* Ti3PtB4 [P-6m2]: DFT-PBE shear modulus 126 GPa, Young's modulus 317 GPa
* cubic rubidium chloride (RbCl) [Pm-3m, no. 221]: DFT-r2SCAN shear modulus 12 GPa, Young's modulus 30 GPa [experiment: RbCl (Fm-3m): Young's modulus 19 GPa (polycrystal, 298 K); RbCl (rock salt, Fm-3m): shear modulus 7.61 GPa (298 K, Hill average from single-crystal stiffnesses, ultrasonic pulse)]
* orthorhombic CeIBr<sub>2</sub> [Cmcm, no. 63]: r2SCAN+U shear modulus 9 GPa, Young's modulus 23 GPa
* RhZnSi [Pnma], no spin: DFT-r2SCAN shear modulus 57 GPa, Young's modulus 153 GPa
* tetragonal RbPd<sub>2</sub>HgTl [I-4m2, no. 119]: DFT-r2SCAN shear modulus 13 GPa, Young's modulus 36 GPa
* hexagonal K<sub>2</sub>CdSn [P6<sub>3</sub>/mmc, no. 194]: DFT-r2SCAN shear modulus 12 GPa, Young's modulus 28 GPa
* orthorhombic YZr<sub>2</sub>CuGa<sub>2</sub> [Cmcm, no. 63], spin polarization neglected: DFT-r2SCAN shear modulus 47 GPa, Young's modulus 122 GPa
* tetragonal Mg<sub>2</sub>In<sub>5</sub>Ga [P4/mmm, no. 123]: DFT-PBE shear modulus 7 GPa, Young's modulus 20 GPa
* ScCoSi [Pnma]: DFT-r2SCAN shear modulus 90 GPa
* YMgZn [P-62m]: DFT-r2SCAN shear modulus 28 GPa, Young's modulus 72 GPa
* monoclinic Tl<sub>2</sub>Hg<sub>2</sub>CdSe<sub>4</sub> [C2/m, no. 12]: r2SCAN+rVV10 shear modulus 12 GPa, Young's modulus 31 GPa
* hexagonal NbCoP [P6<sub>3</sub>/mmc, no. 194]: DFT-r2SCAN shear modulus 95 GPa, Young's modulus 250 GPa
* cubic silicon dioxide (SiO<sub>2</sub>) [I-43m, no. 217]: DFT-r2SCAN shear modulus 24 GPa, Young's modulus 51 GPa [experiment: SiO2 (amorphous, fused silica): Young's modulus 76 GPa (298 K); SiO2 (amorphous, glass): shear modulus 31 GPa]
* orthorhombic YRe<sub>2</sub>B<sub>2</sub> [Fddd, no. 70], spin polarization neglected: DFT-r2SCAN shear modulus 64 GPa, Young's modulus 174 GPa
* PdPtAu2 [R-3m]: DFT-r2SCAN shear modulus 48 GPa, Young's modulus 132 GPa
* trigonal FeOsO<sub>4</sub> [P312, no. 149]: r2SCAN+U shear modulus 120.3 GPa, Young's modulus 309 GPa
* tetragonal Mo2B [I4/mcm]: DFT-PBE shear modulus 147 GPa, Young's modulus 378 GPa
* orthorhombic HfRhSi [Pnma, no. 62]: DFT-r2SCAN shear modulus 108 GPa, Young's modulus 274 GPa
* Sc3Au4Zn2 [Amm2]: DFT-r2SCAN shear modulus 29 GPa, Young's modulus 80 GPa
* rhombohedral Y<sub>2</sub>MgBe<sub>4</sub>S [R-3m, no. 166]: DFT-r2SCAN shear modulus 71 GPa, Young's modulus 166 GPa
* orthorhombic Hf<sub>2</sub>Zr<sub>2</sub>In [Cmmm, no. 65]: DFT-r2SCAN shear modulus 56 GPa, Young's modulus 143 GPa
* tetragonal Ta<sub>2</sub>WAu<sub>2</sub> [I4/mmm, no. 139], spin polarization neglected: DFT-r2SCAN shear modulus 89 GPa, Young's modulus 236 GPa
* orthorhombic TaCoC [Pnma, no. 62]: DFT-r2SCAN shear modulus 124.9 GPa, Young's modulus 327 GPa
* orthorhombic magnesium scandium selenide (MgSc<sub>2</sub>Se<sub>4</sub>) [Imma, no. 74]: DFT-r2SCAN shear modulus 37 GPa, Young's modulus 92 GPa
* hexagonal BaAuPb [P-6m2, no. 187]: DFT-r2SCAN shear modulus 20 GPa, Young's modulus 52 GPa
* tetragonal Y<sub>2</sub>Au<sub>2</sub>In [P4/mbm, no. 127]: DFT-r2SCAN shear modulus 35 GPa, Young's modulus 92 GPa
* monoclinic Rb<sub>3</sub>LiBe<sub>4</sub>As<sub>4</sub> [Cm, no. 8]: r2SCAN+rVV10 shear modulus 12 GPa, Young's modulus 30 GPa
* Mn3Cr2Si3O12 [Ia-3d]: r2SCAN+U shear modulus 78.3 GPa, Young's modulus 204 GPa
* tetragonal Pa<sub>2</sub>O [I4<sub>1</sub>/amd, no. 141]: DFT-r2SCAN shear modulus 70.4 GPa, Young's modulus 180 GPa
* Zr2BeB3 [P6/mmm]: DFT-r2SCAN shear modulus 202 GPa, Young's modulus 457 GPa
* Sc2CuGa3 [Pmm2]: DFT-r2SCAN shear modulus 65 GPa, Young's modulus 160 GPa
* rhombohedral CsK<sub>2</sub>Au<sub>3</sub>Bi<sub>2</sub> [R-3m, no. 166]: r2SCAN+rVV10 shear modulus 11.7 GPa, Young's modulus 30 GPa